First-principles data

tetragonal Ti4Co5Ni (P4/mmm), +2.4% [100] uniaxial strain, lateral dimensions fixed by GGA-PBE (remark: doubtful: the run may have ended in a false, metastable or unconverged electronic or spin state) => N(E) within ~0.2 eV of EF 1.286 states/eV per atom, spin polarization around the Fermi energy -25.00 %, maximum site-projected spin moment 0.758 μB, elastic strain energy 11.29 meV atom⁻¹, σ (uniaxial, tension positive) 5.006 GPa
NiSb (Fm-3m) by GGA-PBEsol => N(E) within ~0.2 eV of EF 0.628 states/eV per atom, average band velocity magnitude at EF 8.830 10⁵ m/s, total-energy difference E − E_P63/mmc 293.5 meV atom⁻¹
orthorhombic Mo3Co (Cmmm) by TPSS => N(E) within ~0.2 eV of EF 0.686 states/eV per atom, average band velocity magnitude at EF 4.450 10⁵ m/s
CoNiSi4 (R-3m) by revTPSS => N(E) within ~0.2 eV of EF 0.175 states/eV per atom
orthorhombic Nb2MoSi6 (C222), (001) biaxial strain, ε = -0.75% by GGA-PBEsol => N(E) within ~0.2 eV of EF 0.356 states/eV per atom, elastic strain energy 2.257 meV atom⁻¹, mean in-plane normal stress in the tension-positive convention -3.171 GPa
tetragonal Al5AsSb4 (P4/mmm) by LAK (remark: doubtful) => N(E) within ~0.2 eV of EF 0.411 states/eV per atom
monoclinic GePdNi2Si4 (Pm) by r2SCAN+rVV10 => N(E) within ~0.2 eV of EF 0.342 states/eV per atom
orthorhombic TaNbAsP (Imm2) by GGA-PBEsol (remark: doubtful: the k-mesh, or the interpolation on it, may be too coarse) => N(E) within ~0.2 eV of EF 0.162 states/eV per atom, average band velocity magnitude at EF 3.272 10⁵ m/s
tetragonal PtCoSi2 (P4/mmm) by r2SCAN meta-GGA => N(E) within ~0.2 eV of EF 0.539 states/eV per atom, average band velocity magnitude at EF 5.544 10⁵ m/s
TaW (Amm2) by GGA-PBE => N(E) within ~0.2 eV of EF 0.719 states/eV per atom
tetragonal NaAsTe2 (P4/mbm) by GGA-PBEsol => N(E) within ~0.2 eV of EF 0.739 states/eV per atom
TaNb2CN2 (Immm), +1.5% uniaxial strain along [010] by revPBE => N(E) within ~0.2 eV of EF 0.439 states/eV per atom